rhombohedral GaIn5N6 (space group #146), neutral In vacancy (VIn) (site 1 of 3), calculated in a cell of 24 atoms; GGA-PBEsol; net spin magnetisation per cell 3 μ_B; maximum spin magnetic moment on a single atom 0.497 μ_B
Mg6Si3Ge (space group Amm2); TM; theoretical band gap Eg 0.00 eV
orthorhombic potassium niobate, Si at the O position (SiO) (6-fold site), 1/18 substitution; r²SCAN (remark: doubtful: differences from other cells or methods may come from unequal k-meshes, smearings or other settings); maximum spin magnetic moment on a single atom 0.711 μ_B
rhombohedral Ti4C3O (space group #166), neutral Ti vacancy (VTi) (next to 3 C and 3 O), calculated in a cell of 32 atoms; PBEsol+DMFT; highest long-lived on-site d-electron moment in the paramagnetic (PM) phase 0.074 μ_B; largest unscreened (instantaneous) d-shell local moment 1.507 μ_B
monoclinic AgYCaS3 (space group #12), Cl at the S position (ClS) (next to 4 Ag and 2 Y), 1/18 substitution; PET-OMat-S+D3(BJ) (machine-learned potential); energy of substitution -0.09 eV
Pb7Se2Te5 (space group P-1), Bi substituting for Pb (site 1 of 4), 1 in 14; GGA-PBEsol; energy of substitution 0.85 eV
tetragonal Ni4CaSi6 (space group #121); LDA; N(E) within ~0.4 eV of EF 0.363 states/eV per atom
Ti2AlC MAX phase (space group P63/mmc), Ru substituting for Al, 1 in 8; GGA-PBEsol; N(E) within ~0.4 eV of EF 0.556 states/eV per atom
cubic FeZr (space group #221), neutral Fe-on-Zr antisite (FeZr), 32-atom supercell, Zr-rich conditions; r²SCAN (remark: doubtful: the cells may be in different spin or electronic states, so their differences needn't come from the stated change); formation enthalpy -0.15 eV
tetragonal Pd12TaY3 (space group #123), neutral Pd vacancy (VPd) (site 3 of 5), calculated in a cell of 32 atoms; r²SCAN; N(E) within ~0.4 eV of EF 0.240 states/eV per atom
triclinic Ga4Cu2S6IBr (space group #1); r²SCAN; crystal density 4.323 g/cm^3; mean nearest-neighbor separation 2.302 Å; unit-cell parameter a 6.580 Å; b lattice parameter 7.428 Å; lattice parameter c 7.645 Å; mean Br–neighbor distance (2 nearest neighbors) 2.458 Å
(311)-oriented cubic calcium fluoride surface, 6.5 Å slab; GGA-PBEsol; conduction band minimum below the vacuum level 1.81 eV
monoclinic SnSr2Ba2S5 (space group #8); LDA; median of the energy distribution of optical transitions 4.384 eV
monoclinic Ni2Se3S (space group #12); MS0; N(E) within ~0.4 eV of EF 0.415 states/eV per atom
monoclinic PtIr3Ge4 (space group #6), Cu at the Ir position (CuIr) (site 1 of 3), 1/12 substitution; r2SCAN+SOC; N(E) within ~0.4 eV of EF 0.254 states/eV per atom
(001)-oriented orthorhombic PdSr2 surface (space group #62), 4.8 Å slab; r²SCAN; work function 2.24 eV
(110)-oriented tetragonal AuPt2 surface (space group #139), 4.0 Å slab; HSE (remark: doubtful: it includes the strain energy of another functional's geometry); surface energy γ 1.75 J/m2
(11-20)-oriented rhombohedral TlLaSeTe surface (space group #160), 11.2 Å slab; HSE12s+SOC; E_vac − E_VBM 4.45 eV
triclinic PdLa4SeSO (space group #2); MACE-MPA-0 (machine-learned potential); isotropic shear modulus μ (Hill approximation) 27.76 GPa; Young's modulus (Voigt–Reuss–Hill average) 73.41 GPa; Γ-point frequency of the computational cell's topmost phonon branch 246.3 cm-1; La4PdSeS2–La4PdSeO2 mixing energy (P2/m endmembers as reference) 38.93 meV per atom; isotropic Poisson ratio (VRH) 0.322; aggregate compressional wave velocity VP 3.990 km/s
monoclinic Mn3Cr3O8 (space group #12); r²SCAN (remark: not the ground state); unit-cell parameter a 10.38 Å; b lattice parameter 5.964 Å; lattice parameter c 5.918 Å
(010)-oriented monoclinic Ba2CN2Br2 surface (space group #12), 9.2 Å slab; HSE; theoretical band gap Eg 4.02 eV
tetragonal Ga3RhCa (space group #107), Si at the Ga position (SiGa) (8-fold site), 1/15 substitution; GGA-PBEsol; energy of substitution -0.20 eV
cubic InTi3 (space group #225), neutral In-on-Ti antisite (InTi) (next to 4 In and 4 Ti), calculated in a cell of 32 atoms; r²SCAN; N(E) within ~0.4 eV of EF 0.833 states/eV per atom; spin polarization near EF -17.02 %; maximum spin magnetic moment on a single atom 1.589 μ_B
(001)-oriented B19′ TiNi surface, 13.9 Å slab; rMS-RPBEl (remark: doubtful: it includes the strain energy of another functional's geometry); surface energy γ 1.81 J/m2
orthorhombic Ge3Si13 (space group #25), neutral Si-on-Ge antisite (SiGe) (site 3 of 3), calculated in a cell of 32 atoms; GGA-PBEsol; average outward breathing displacement of the defect's nearest neighbours -0.033 Å; maximum host-atom displacement 0.035 Å
(100)-oriented tetragonal SnScSr surface (space group #129), 7.2 Å slab; MS1 (remark: doubtful: it includes the strain energy of another functional's geometry); surface energy γ 0.88 J/m2
(100)-oriented tetragonal AlGa4P4As surface (space group #119), 7.8 Å slab; HSE; E_vac − E_VBM 5.75 eV
(010)-oriented monoclinic Mg3S2Se surface (space group #9), 12.2 Å slab; HISS; theoretical band gap Eg 4.46 eV
chalcopyrite AgInS2 (space group I-42d), V substituting for Ag, 25% V; r2SCAN+D3(BJ) (remark: doubtful: the moment doesn't fit the electron count, so bands are partly filled on this k-mesh); net spin magnetisation per cell 3.625 μ_B; maximum spin magnetic moment on a single atom 2.587 μ_B
tetragonal PdZr2Ge2 (space group #127), neutral Ge vacancy (VGe), 30-atom supercell, referenced to the pure elements; GGA-PBEsol; formation enthalpy 2.48 eV
rhombohedral ZnLa3N (space group #167); GGA-PBEsol; N(E) within ~0.4 eV of EF 0.730 states/eV per atom
tetragonal Pt3Mg5 (space group #140); N12 (remark: doubtful: it includes the strain energy of another functional's geometry); formation energy from the elements -0.58 eV/atom